HSE06 ΔSCF on r2SCAN+rVV10 geometries run on bare a-InGaZnO₄, C atom (bonded to H, 2 C and Hf; one of 5 alike) of intact adsorbed HfCp(NMe2)3, surface coverage 0.86 nm⁻² (remark: not checked against measurements; one small patch, and a learned potential made the glass) finished: core-level C 1s binding-energy shift (relative to C bonded to H, 2 C and Hf in gaseous HfCp(NMe2)3) = 0.88 eV
r2SCAN ΔSCF on r2SCAN+rVV10 geometries run on α-quartz SiO2(10-10) with 7.6 vicinal silanols per nm², Si atom (in C3H9Si; bonded to 3 C, and to O of the surface) of the adsorbed product of the step O-H* + SiMe3(NMe2) → O-SiMe3* + HNMe2, surface coverage 0.76 nm⁻² (remark: its lab check passed, but had no case like this; the product may have lower forms) finished: core-level Si 2p3/2 binding energy (from the vacuum level of the adsorbate-free surface, calibrated to one measured line) = 106.55 eV, core-level Si 2p3/2 binding-energy shift (relative to the substrate's own line) = -2.24 eV, initial-state part of the Si 2p3/2 shift (relative to the substrate's own line) = -2.02 eV, final-state (screening) part of the Si 2p3/2 shift (relative to the substrate's own line) = -0.22 eV